1. 8H-zinc sulfide: PBE directional harmonic mean hole mass ⟨1/mh*⟩⁻¹ 0.404 m_0; vs observed: ZnS (phase not stated): hole mass 0.58 m_e
2. ScAlO3 [R3c]: PBEsol directional harmonic mean hole mass ⟨1/mh*⟩⁻¹ 1.062 m_0
3. AlB5N6 [P-62m], uniaxially strained by +1.5% along [1-100]: r2SCAN directional harmonic mean hole mass ⟨1/mh*⟩⁻¹ 1.068 m_0
4. YSc4GaN6 [C2]: PBEsol directional harmonic mean hole mass ⟨1/mh*⟩⁻¹ 0.382 m_0
5. LaBiAl2O6 [P4/nbm]: r2SCAN directional harmonic mean hole mass ⟨1/mh*⟩⁻¹ 1.055 m_0, ΔE relative to the I-42m configuration 4.066 meV per atom
6. Ga3AlIn2N6 (gallium aluminum indium nitride) [P31m]: r2SCAN directional harmonic mean hole mass ⟨1/mh*⟩⁻¹ 0.434 m_0
7. YPb2NbO6 [Amm2]: PBEsol directional harmonic mean hole mass ⟨1/mh*⟩⁻¹ 0.684 m_0
8. LaPbAlTiO6 [P42/mmc]: r2SCAN directional harmonic mean hole mass ⟨1/mh*⟩⁻¹ 0.895 m_0